Ne–Ti pair (neutral atoms, isolated), lowest electronic state found, spin-unrestricted by scalar-relativistic r2SCAN => ⟨S^2⟩ at 0.4 Å separation 0.00, ⟨S^2⟩ at 0.45 Å separation 0.68, ⟨S^2⟩ at 0.5 Å separation 2.00, ⟨S^2⟩ at 0.6 Å separation 2.00, ⟨S^2⟩ at 0.7 Å separation 2.00, ⟨S^2⟩ at 0.8 Å separation 2.11
gas-phase dissociative ionization e⁻ + NiCp(allyl) → NiCp + allyl⁺ + 2 e⁻ by B2GP-PLYP-D3(BJ)//ωB97X-D3(BJ) (remark: not checked against measurements) => Eth (thermochemical, 0 K) 11.33 eV
polar orthorhombic (Pca2_1) Hf0.5Zr0.5O2, Gd on 3.12% of cation sites, Sc on 3.12% of cation sites, compensating O vacancies on 1.56% of O sites, stress-free, one quasi-random Hf15Zr15GdScO63 cell, single domain, axis 1 the long one and 3 along the polarization as counted from fluorite by DFT (PBEsol) (remark: not checked against measurements) => elastic constant C11 363 GPa, elastic constant C22 374 GPa, elastic constant C33 371 GPa, elastic constant C23 125 GPa, elastic constant C13 117 GPa, elastic constant C12 147 GPa
gas-phase reaction e + As(NH2)2 → NH2⁺ + As(NH2) + 2e by B2GP-PLYP-D3(BJ)//ωB97X-D3(BJ) (remark: not checked against measurements; a ground state's spin is unsure) => Eth (thermochemical, 0 K) 13.87 eV
gaseous cyclo[CH2CH2CH2CH2CH2CH2], 10 Pa in 100 Pa of N2 by unimolecular rate theory on PBE0-D3(BJ) (remark: the same calculation in ωB97M-V missed its lab check on main-group rates; faster routes may be missing) => log10 of the upper-bound overall first-order rate of one-step unimolecular decomposition in s⁻¹ at 100 °C -37.3, log10 of the upper-bound overall first-order rate of one-step unimolecular decomposition in s⁻¹ at 200 °C -25.6, log10 of the upper-bound overall first-order rate of one-step unimolecular decomposition in s⁻¹ at 300 °C -17.9, log10 of the upper-bound overall first-order rate of one-step unimolecular decomposition in s⁻¹ at 400 °C -12.5, conservative (lower-bound) decomposition temperature, total one-step unimolecular rate of 0.01 s⁻¹ 745 °C
amorphous Si3N4 with 4.3×10¹⁴ cm⁻² NH2 and 4.3×10¹⁴ cm⁻² NH, reaction N-H* + HfCpCl3 → N-HfCl3* + CpH (HfCpCl3 = trichloro(cyclopentadienyl)hafnium), 1.16 nm² cell by optB88-vdW//r2SCAN+rVV10 (remark: not checked against measurements; its edge-sharing tetrahedra may be unusually reactive; one patch of a glass that a learned potential made; the slab has a lower form) => ΔEr for forming the adsorbed products from the non-interacting reactants -0.93 eV, overall reaction energy, separated reactants to separated products -0.39 eV, desorption energy E_des of the gas-phase product 0.54 eV
gas-phase dissociative ionization e⁻ + WCl5(OMe2) → WCl4(OMe2) + Cl⁺ + 2 e⁻ by PBE0-D3(BJ)//ωB97X-D3(BJ) (remark: not checked against measurements) => Eth (thermochemical, 0 K) 15.75 eV
bare molybdenum(110), MoCl5 adsorbed on a full inhibitor layer of diethyl disulfide (bound by Et2S2 → 2 C2H5S*; 2.6 per nm²), less one molecule per cell,, 1.54 nm² cell by transition-state theory on r2SCAN+rVV10 (remark: not checked against measurements; the inhibitors move aside, over an unknown barrier; with estimated vibrations) => molecular desorption activation energy from the local Arrhenius slope at 400 °C 6.62 eV, log10(ν_des / s⁻¹) for desorption of the intact molecule at 400 °C 18.1, log10 of the rate coefficient for molecular desorption in s⁻¹ at 250 °C -45.8, log10 of the rate coefficient for molecular desorption in s⁻¹ at 400 °C -31.5, log10 of the rate coefficient for molecular desorption in s⁻¹ at 550 °C -22.5